Simulation summary

sinoite (Si2N2O), nitrogen-site vacancy adjacent to a silicon-site vacancy, charge +1, spin 1, about C1 symmetry, nucleus: N with 1 N at 1.40 Å and 2 Si at 1.82 to 1.95 Å, 5.05 Å from the atom with the most spin / DD-PBE0 on HSE06 geometries / isotropic hyperfine parameter A_iso of ¹⁴N: 12.0 MHz / dipolar hyperfine coupling T of ¹⁴N (A∥ = A_iso + 2T): 12.7 MHz / integrated spin magnetization in the atom's Voronoi volume: 0.477 electrons
w-AlN, carbon atom occupying an aluminum lattice site, charge 0, spin 1/2, about Cs symmetry, nucleus: N with 1 C at 1.49 Å and 3 Al at 1.94 to 2.00 Å, 1.49 Å from the atom with the most spin, mean of 2 alike / HSE06 hybrid DFT / isotropic hyperfine parameter A_iso of ¹⁴N: -2.63 MHz / dipolar hyperfine coupling T of ¹⁴N (A∥ = A_iso + 2T): 2.82 MHz / ¹⁴N quadrupole coupling constant e²qQ/h: 3.30 MHz / η: 0.14 / integrated spin magnetization in the atom's Voronoi volume: 0.045 electrons / integrated s spin density inside the atomic PAW sphere: -0.001 electrons
wurtzite GaN, oxygen atom occupying a nitrogen lattice site adjacent to a gallium-site vacancy, charge 0, spin 1, about Cs symmetry, nucleus: N with 3 Ga at 1.87 to 1.88 Å, 3.44 Å from the atom with the most spin / HSE06 hybrid DFT (remark: the ground state is unsure) / isotropic hyperfine parameter A_iso of ¹⁴N: 8.54 MHz / dipolar hyperfine coupling T of ¹⁴N (A∥ = A_iso + 2T): 2.96 MHz / ¹⁴N quadrupole coupling constant e²qQ/h: -1.20 MHz / η: 0.02 / integrated spin magnetization in the atom's Voronoi volume: 0.121 electrons / integrated s spin density inside the atomic PAW sphere: 0.007 electrons
beta-Si3N4 [P6_3/m, hexagonal], antimony atom occupying a nitrogen lattice site, charge -1, spin 1/2, on the N site with 3 Si at a mean 1.74 Å, about Cs symmetry, nucleus: N with 3 Si at 1.71 to 1.73 Å, 4.51 Å from the atom with the most spin, mean of 2 alike / PBEsol on HSE06 geometries (remark: this charge is never the stable one) / isotropic hyperfine parameter A_iso of ¹⁴N: 5.71 MHz / dipolar hyperfine coupling T of ¹⁴N (A∥ = A_iso + 2T): 0.31 MHz / ¹⁴N quadrupole coupling constant e²qQ/h: -1.94 MHz / integrated spin magnetization in the atom's Voronoi volume: 0.009 electrons
beta-Ga2O3 [C2/m], N on O's site next to interstitial H, charge +1, spin 1/2, on the O site with 3 Ga at a mean 1.87 Å, about C1 symmetry, nucleus: N with 3 Ga at 1.87 to 1.96 Å, part of the defect and with the most spin / DD-PBE0 on HSE06 geometries (remark: this charge is never the stable one) / isotropic hyperfine parameter A_iso of ¹⁴N: 34.3 MHz / dipolar hyperfine coupling T of ¹⁴N (A∥ = A_iso + 2T): 41.5 MHz / ¹⁴N quadrupole coupling constant e²qQ/h: 4.20 MHz / integrated spin magnetization in the atom's Voronoi volume: 0.889 electrons
wurtzite ZnO [P6_3mc, hexagonal], nitrogen atom occupying an oxygen lattice site adjacent to a zinc-site vacancy, charge -2, spin 1/2, about Cs symmetry, nucleus: N with 3 Zn at 1.90 to 1.91 Å, part of the defect and with the most spin / DD-PBE0 on HSE06 geometries / isotropic hyperfine parameter A_iso of ¹⁴N: 34.9 MHz / dipolar hyperfine coupling T of ¹⁴N (A∥ = A_iso + 2T): 39.1 MHz / ¹⁴N quadrupole coupling constant e²qQ/h: 4.93 MHz / integrated spin magnetization in the atom's Voronoi volume: 0.897 electrons